{"formula": "PtNi2CuTi4", "sg": "P4mm", "xc": "DFT (PBEsol)", "bulk modulus B0 [GPa]": 169}
{"formula": "CdHg3STe3", "sg": "Amm2", "xc": "PET-OMat-S (machine-learned potential)", "bulk modulus B0 [GPa]": 36}